First-principles data

Crystal  System  Theory  Remark  Thermochemical threshold energy at 0 K [eV]
gas-phase DI channel e⁻ + RuBr2 → 2e⁻ + RuBr⁺ + Br  -  PBE0-D3(BJ)//ωB97X-D3(BJ)  not checked against measurements  11.44
gas-phase DI channel e⁻ + SnF3 → 2e⁻ + SnF2⁺ + F  -  B2GP-PLYP-D3(BJ)//ωB97X-D3(BJ)  not checked against measurements  13.61
electron-impact dissociative attachment of MoOBr gas forming MoBr and O⁻  -  PBE0-D3(BJ)//ωB97X-D3(BJ)  not checked against measurements  4.53
Ir(CO) + I⁺ + 2e⁻ channel in the electron ionization of gas-phase IrI(CO)  -  ωB97M-V//ωB97X-D3(BJ)  not checked against measurements; includes a large, rough spin-orbit shift; a ground state's spin is unsure  12.66
gas-phase dissociative electron attachment e⁻ + AlCl2(OMe) → AlCl(OMe)⁻ + Cl  -  B2GP-PLYP-D3(BJ)//ωB97X-D3(BJ)  not checked against measurements  3.12
the gas-phase dissociative electron attachment e⁻ + VO(OH)2 → VO(OH)⁻ + OH  -  PBE0-D3(BJ)//ωB97X-D3(BJ)  not checked against measurements  3.24
gas-phase dissociative electron attachment e⁻ + tBuSH → (CH3)2CSH⁻ + CH3  parent molecule: tert-butanethiol  CCSD(T)//ωB97X-D3(BJ)  not checked against measurements  2.92
gas-phase dipolar dissociation e⁻ + PbF → Pb⁺ + F⁻ + e⁻  -  r2SCAN-D4//ωB97X-D3(BJ)  not checked against measurements  8.00
CClI⁻ + Cl dissociation channel of electron attachment to an isolated CCl2I molecule  -  CCSD(T)//ωB97X-D3(BJ)  not checked against measurements  0.97
gas-phase dissociative electron attachment e⁻ + Si(O)MeCl → SiMeCl + O⁻  -  r2SCAN-D4//ωB97X-D3(BJ)  not checked against measurements  4.81
gas-phase dissociative ionization e⁻ + GaMe(NH2) → GaMe⁺ + NH2 + 2 e⁻  -  r2SCAN-D4//ωB97X-D3(BJ)  not checked against measurements  9.90
gas-phase dissociative electron attachment e⁻ + GeMe3(NC4H8) → GeMe3⁻ + NC4H8  ligand: pyrrolidino  r2SCAN-D4//ωB97X-D3(BJ)  not checked against measurements  1.78
gas-phase ion-pair formation e⁻ + SnH(NMe2) → SnH⁺ + NMe2⁻ + e⁻  -  PBE0-D3(BJ)//ωB97X-D3(BJ)  not checked against measurements  9.55
the gas-phase dissociative ionization e⁻ + Cu(C2H4) → Cu + C2H4⁺ + 2 e⁻  -  PBE0-D3(BJ)//ωB97X-D3(BJ)  not checked against measurements  10.45
gas-phase dissociative electron attachment e⁻ + InCl2(OtBu) → InCl(OtBu) + Cl⁻  -  ωB97M-V//ωB97X-D3(BJ)  not checked against measurements  0.18
gas-phase ion-pair formation e⁻ + Si(nPr)Cl → SiCl⁻ + nPr⁺ (rearranged) + e⁻  -  ωB97M-V//ωB97X-D3(BJ)  not checked against measurements  9.00
gas-phase dissociative electron attachment e⁻ + 1,4-C6H4F2 → C6H4F (SMILES Fc1cc[c]cc1) + F⁻  parent molecule: 1,4-difluorobenzene  CCSD(T)//ωB97X-D3(BJ)  not checked against measurements  2.05
gas-phase dissociative ionization e⁻ + GeMe3(CF3) → GeMe2(CF3) + CH3⁺ + 2 e⁻  -  r2SCAN-D4//ωB97X-D3(BJ)  not checked against measurements  13.36
gas-phase dissociative ionization e⁻ + Mo(allyl)(CO)2 → Mo(CO)2 + allyl⁺ + 2 e⁻  -  PBE0-D3(BJ)//ωB97X-D3(BJ)  not checked against measurements; a ground state's spin is unsure  11.10
gas-phase DI channel e⁻ + CHBrI2 → 2e⁻ + CBrI2⁺ + H  -  B2GP-PLYP-D3(BJ)//ωB97X-D3(BJ)  this method's mean absolute error is over its lab check's limit  11.28
the gas-phase ion-pair formation e⁻ + CoCp(NH3) → CoCp⁻ + NH3⁺ + e⁻  -  ωB97M-V//ωB97X-D3(BJ)  not checked against measurements; a structure keeps a stray imaginary mode  10.75
the gas-phase dissociative ionization e⁻ + SnMe3(OH) → SnMe3 + OH⁺ + 2 e⁻  -  B2GP-PLYP-D3(BJ)//ωB97X-D3(BJ)  not checked against measurements  17.00
CI3 + H⁺ + 2e⁻ channel in the electron ionization of gas-phase CHI3  -  r2SCAN-D4//ωB97X-D3(BJ)  -  17.23
gas-phase dissociative electron attachment e⁻ + IrMeCl3 → IrMeCl2 + Cl⁻  -  r2SCAN-D4//ωB97X-D3(BJ)  not checked against measurements  -1.01
the gas-phase dissociative electron attachment e⁻ + tBuOH → CH3C(CH2)(CH3)OH + H⁻  parent molecule: tert-butanol  r2SCAN-D4//ωB97X-D3(BJ)  not checked against measurements  3.44
reaction MoBr2(CO)4(g) + e⁻ → MoBr2(CO)3⁻(g) + CO(g)  -  r2SCAN-D4//ωB97X-D3(BJ)  not checked against measurements  -2.28
gas-phase ion-pair formation e⁻ + Ge(SiMe3)Cl3 → Ge(SiMe3)Cl2⁺ + Cl⁻ + e⁻  -  B2GP-PLYP-D3(BJ)//ωB97X-D3(BJ)  not checked against measurements  7.30
the gas-phase dissociative ionization e⁻ + Ga(GeH3)Cl2 → Ga(GeH3)Cl + Cl⁺ + 2 e⁻  -  PBE0-D3(BJ)//ωB97X-D3(BJ)  not checked against measurements  17.16
gas-phase dissociative ionization e⁻ + Sn(iPr)(NMe2)2 → Sn(iPr)(NMe2) + NMe2⁺ + 2 e⁻  -  r2SCAN-D4//ωB97X-D3(BJ)  not checked against measurements; a ground state's spin is unsure; the ion is taken intact, though it has a lower isomer  9.72
the gas-phase dissociative electron attachment e⁻ + 1,4-C6H4(NH2)2 → C6H7N2⁻ (SMILES [NH]c1ccc(N)cc1) + H  parent molecule: 1,4-diaminobenzene  B2GP-PLYP-D3(BJ)//ωB97X-D3(BJ)  not checked against measurements  2.43
the gas-phase ion-pair formation e⁻ + MoBr(CO) → Mo(CO)⁺ + Br⁻ + e⁻  -  PBE0-D3(BJ)//ωB97X-D3(BJ)  not checked against measurements  7.38
gas-phase dissociative ionization e⁻ + Sb(NMe2) → Sb⁺ + NMe2 + 2 e⁻  -  PBE0-D3(BJ)//ωB97X-D3(BJ)  not checked against measurements; a ground state's spin is unsure; an atom's spin-orbit lowering may be too small  10.59